Calculated properties

Ga4AlBN4BiSb [Cm] | hybrid DFT (HSE06) (remark: doubtful: it includes the strain energy of another functional's geometry) | alloy formation enthalpy from the Cm parent compounds Ga4AlBN4Sb2 and Ga4AlBN4Bi2: 32.26 meV atom⁻¹